Computed values

We ran r²SCAN on a neutral vacant N site in antiperovskite InSc₃N [Pm3̄m, cubic] (in the nitrogen-rich limit) and found that its energy of formation with atoms fixed at their unrelaxed positions is 5.36 eV. We ran r²SCAN on the (201̄) face of PdGdKO₃ [C2/m, monoclinic] (O-terminated, with K beneath) and found that its local magnetic moment of the topmost Gd atoms is 6.83 Bohr magnetons. When substitutional As on the O site in bixbyite Y₂O₃ is calculated with r²SCAN with HSE06 band edges (remark: further charges may be stable), the emission bandwidth at 300 K for hole capture by a center of charge -1 is 0.61 eV. When a N self-interstitial in Hf₃O₃N₂ [Cm, monoclinic] (growth conditions most conducive to defect formation) is calculated with r²SCAN with HSE06 band edges (remark: further charges may be stable), the midgap formation energy is 2.55 eV. When the (101̄1) face of Sr₃Se₂S [P3̄m1, trigonal] (terminated by a half-occupied layer of Sr, with Se, Sr and S beneath, from the bulk band edges) is calculated with HSE06, the electron affinity (EA) is 1.56 eV. When the (100) face of CuPt₇ [Fm3̄m, cubic] (Pt₃Cu-terminated, with 4 Pt beneath) is calculated with r²SCAN, the work function Φ is 5.49 eV. We ran HSE06 on substitutional Ca on the Zr site complexed with substitutional Al on the Zr site in monoclinic ZrO₂ (remark: the host may rearrange around Al_Zr–Ca_Zr(+1); a lower state of Al_Zr–Ca_Zr(+1) may be missing; the host may rearrange around Al_Zr(+1); the host may rearrange around Ca_Zr(0)) and found that its E_bind ((Al_Zr–Ca_Zr)⁺¹ formed from Al_Zr⁺¹ + Ca_Zr⁰, energy cost of separating the pair) is 1.32 eV. When the (111) face of B20 RuGe (Ru-terminated, with 3 Ge beneath and, on the other side, Ge-terminated, with 3 Ru beneath) is calculated with r²SCAN, the surface energy averaged over both terminations is 1.90 J m⁻² and the mean tensile surface stress averaged over in-plane directions is 1.8 N/m. When the (010) surface of Gd2IrO6 [P212121] (ending in Gd over O) is calculated with r²SCAN, the surface relaxation Δz of the outer Gd atoms (relative to the slab center, outward positive) is -0.38 Å. When the (110) face of AlMnRu₂ [Fm3̄m, cubic] (AlMnRu2-terminated, with AlMnRu2 beneath) is calculated with r²SCAN, the local magnetic moment of the topmost Mn atoms is 3.62 Bohr magnetons. We ran r²SCAN on the (101) face of MgBa₂Ge₂O₇ [P4̄2₁m, tetragonal] (terminated by O (out of GeO), with Ba, 2 O, Ge (out of GeO) and MgO beneath) and found that its surface energy γ is 0.88 J m⁻². We ran r²SCAN with HSE06 band edges on the H interstitial in Pt₂BaS₃ [P4₁2₁2, tetragonal] and found that its number of unpaired electrons in the +1 charge state is 0.00, its number of unpaired electrons in the 0 charge state is 1 and its number of unpaired electrons in the -1 charge state is 0.00.